(110)-oriented TaO surface (Pm-3m), 15.8 Å thick film
functional: HISS
density of states within about 0.2 eV of the Fermi level: 0.215 states/eV per atom

(001)-oriented TiW2 surface (I4/mmm), 14.2 Å thick film
functional: DFT-PBEsol
density of states within about 0.2 eV of the Fermi level: 1.254 states/eV per atom

(101)-oriented Ta5W4Zn surface (P4/mmm), 12.7 Å thick film
functional: vdW-DF3-opt2
density of states within about 0.2 eV of the Fermi level: 0.698 states/eV per atom

Ta3Ru4Al (P4/mmm), (110) surface, 6.5 Å film
functional: r2SCAN+SOC
density of states within about 0.2 eV of the Fermi level: 0.682 states/eV per atom

(001)-oriented Hf2N surface (Pnnm), 8.0 Å thick film
functional: DFT-HSE06
density of states within about 0.2 eV of the Fermi level: 0.515 states/eV per atom

Mn2Ge, (10-10) thin film, slab thickness of about 14 Å
functional: DFT-PBEsol
density of states within about 0.2 eV of the Fermi level: 1.008 states/eV per atom
spin polarisation near the Fermi level: -18.27 %
largest spin moment on one atom: 3.420 μB

YPdGa (Pnma), (001) surface, 7.5 Å film
functional: r2SCAN+SOC
density of states within about 0.2 eV of the Fermi level: 0.683 states/eV per atom

Ti2Pt3 (Cmcm), (001) surface, 6.9 Å film
functional: DFT-PBEsol
density of states within about 0.2 eV of the Fermi level: 0.680 states/eV per atom